First-principles data

V<sub>2</sub>Al (I4/mmm, #139)
functional: PBEsol
density of states within about 0.2 eV of the Fermi energy: 0.899 states/eV per atom
mean carrier speed at the Fermi energy: 2.880 10⁵ m/s
Voigt–Reuss–Hill shear modulus: 97.50 GPa
E<sub>Hill</sub>: 243.0 GPa
stiffness matrix element C11: 253.9 GPa
stiffness matrix element C12: 138.7 GPa

manganese ditelluride (R-3m, #166)
functional: rev-vdW-DF2
calculated bandgap energy: 0.0 eV

Ge<sub>2</sub>Sb<sub>2</sub>Se<sub>5</sub> (P3m1, #156)
functional: rev-vdW-DF2
formation enthalpy: -0.2 eV per atom

Ca4Bi2O (I4/mmm), +1.5% uniaxial strain along [100], other dimensions held
functional: PBEsol
calculated bandgap energy: 0.7 eV

Cs2PbF2Br4 (I4/mmm)
functional: PBEsol+D3
formation enthalpy: -1.9 eV per atom

BaFeRhO<sub>6</sub> (P312, #149), at 4.5 GPa
functional: HSE06
remark: doubtful
largest local magnetic moment (spin contribution): 2.675 μ_B

Mn<sub>3</sub>WO<sub>6</sub> (R-3, #148), -1.5% strain applied along the [11-20] axis
functional: LDA+U+SOC
remark: not the ground state
net magnetization: 1.5 μB/atom

Ti<sub>3</sub>Sn (Pm-3m, #221), [110]–[001] shear strain: +2.25%
functional: OFR2
density of states within about 0.2 eV of the Fermi energy: 1.325 states/eV per atom
strain energy per atom: 2.703 meV per atom
shear stress: 2.170 GPa

PbTaNbV<sub>2</sub>O<sub>11</sub> (R3m, #160), under biaxial strain of +1% in the (0001) plane
functional: PET-MAD-S 1.6 (machine-learned potential)
strain energy per atom: 1.660 meV per atom
average in-plane stress (tensile positive): 1.788 GPa

SrZnIn<sub>3</sub> (I4mm, #107)
functional: HSEsol
density of states within about 0.2 eV of the Fermi energy: 0.214 states/eV per atom

C<sub>16</sub>H<sub>11</sub>ITe (P1, #1)
functional: rVV10
average electron effective mass: 1.33 m0

In<sub>2</sub>LaPt (Cmcm, #63)
functional: PBEsol
V/N: 23 A^3/atom